{"formula": "isolated slab with 5 metal-atom layers built from bulk P21/c ZrO2 in the (111) orientation", "case": "with 4 H2O taken up on each face per 49 Å² cell", "xc": "r²SCAN+rVV10", "remark": "this method missed its lab check", "surface energy (mean of both faces, relative to the crystal and free H2O at 0 K) [J/m²]": -0.16, "energy change from the bare film (per H2O taken up, negative if favorable) [eV]": -1.332}
{"formula": "a free-standing (011) film of 8 cation layers cut from monoclinic (P21/c) HfO2", "case": "1×2 cell, bare", "xc": "PBEsol on r²SCAN+rVV10 geometries", "remark": "not checked against measurements", "surface energy (mean of both faces) [J/m²]": 1.63, "energy relative to the bulk monoclinic (P21/c) phase [meV per cation]": 475.2, "magnitude of the difference between its faces' vacuum levels [eV]": 0.00}